First-principles data

Calculations on Ag2Al2SeS3 (space group C2, #5) (-3% (001) biaxial strain) with MACE-MPA-0 (machine-learned potential) yield a strain-induced change in total energy of 8.706 meV per atom and a mean biaxial stress (tension positive) of -2.053 GPa.

With PET-OMat-S (machine-learned potential), we obtain for PtPdNi2Ge4 (space group Pm, #6) (-0.75% axial strain in the [010] direction) a strain-induced change in total energy of 0.185 meV per atom and a uniaxial stress (tension positive) of -0.495 GPa.

Calculations on Ge7Si (space group Pmm2, #25) (-3% (100) biaxial strain) with DFT (PBEsol) yield a strain-induced change in total energy of 21.68 meV per atom and a mean biaxial stress (tension positive) of -5.072 GPa.

Calculations on Zn2NBr (space group Pnma, #62) ((100) in-plane biaxial strain of +2.4%, no out-of-plane cell relaxation) with DFT (PBE) yield a strain-induced change in total energy of 7.883 meV per atom and a mean biaxial stress (tension positive) of 2.705 GPa.

Calculations on SrCaTi2O6 (space group Cmcm, #63) ((001) in-plane biaxial strain of +2%, no out-of-plane cell relaxation) with rigid-ion Morse (force field) yield a strain-induced change in total energy of 10.57 meV per atom and a mean biaxial stress (tension positive) of 6.860 GPa.

With DFT-LDA, we obtain for Zn2SSe (space group P3m1, #156) ((0001) in-plane biaxial strain of +2.4%, no out-of-plane cell relaxation) a strain-induced change in total energy of 12.90 meV per atom and a mean biaxial stress (tension positive) of 4.008 GPa.

With PET-OMat-S (machine-learned potential), we obtain for calcite-type manganese(II) carbonate (under uniaxial strain of +1% in the [11-20] direction, other dimensions fixed) a strain-induced change in total energy of 0.672 meV per atom and a uniaxial stress (tension positive) of 1.969 GPa.

With MACE-MPA-0 (machine-learned potential), we obtain for Cs2KInI6 (space group Fm-3m, #225) (+1.2% (001) biaxial strain) a strain-induced change in total energy of 1.019 meV per atom and a mean biaxial stress (tension positive) of 0.260 GPa.

Calculations on 39R-silicon carbide (-3% (11-20) biaxial strain) with DFT (PBEsol) yield a strain-induced change in total energy of 33.20 meV per atom and a mean biaxial stress (tension positive) of -17.37 GPa.

With rigid-ion Morse (force field), we obtain for nickel germanate (space group Fd-3m, #227) (+1.5% (001) biaxial strain) a strain-induced change in total energy of 3.757 meV per atom and a mean biaxial stress (tension positive) of 3.858 GPa.

Calculations on BaSrZrSnO6 (space group F-43m, #216) (+2% (001) biaxial strain) with PET-MAD-S 1.6 (machine-learned potential) yield a strain-induced change in total energy of 11.75 meV per atom and a mean biaxial stress (tension positive) of 6.383 GPa.

With SevenNet-l3i5 (machine-learned potential), we obtain for TaVTe8 (space group P422) (+3.6% biaxial strain in the (110) plane) a strain-induced change in total energy of 7.956 meV per atom and a mean biaxial stress (tension positive) of 1.011 GPa.

With DFT (PBEsol), we obtain for MoSn2 (space group P6222, #180) (-0.8% (0001) biaxial strain) a strain-induced change in total energy of 2.039 meV per atom and a mean biaxial stress (tension positive) of -2.178 GPa.

Calculations on Hf3VO8 (space group C2/m, #12) (+3% axial strain in the [010] direction) with CHGNet 0.3.0 (machine-learned potential) yield a strain-induced change in total energy of 8.026 meV per atom and a uniaxial stress (tension positive) of 6.944 GPa.

With PET-OMat-S (machine-learned potential), we obtain for manganese metagermanate ilmenite (under uniaxial strain of +2% in the [0001] direction, other dimensions fixed) a strain-induced change in total energy of 3.117 meV per atom and a uniaxial stress (tension positive) of 4.476 GPa.

Calculations on Sc4InGaN6 (space group C2/m, #12) (-4.5% (001) biaxial strain) with DFT (PBE) yield a strain-induced change in total energy of 59.36 meV per atom and a mean biaxial stress (tension positive) of -20.38 GPa.